- Ir$_3$Zn in Imm2: DFT (r2SCAN) ħω_p 5.62 eV, RMS Fermi velocity 6.23 ×10⁵ m/s, product of electrical resistivity ρ and carrier mean free path λ 10.2 ×10⁻¹⁶ Ω m², lowest plasma frequency ω$_p$ 3.67 eV, ω$_p$,max 7.29 eV, resistivity scaling figure of merit ρλ for the best axis 6.37 ×10⁻¹⁶ Ω m²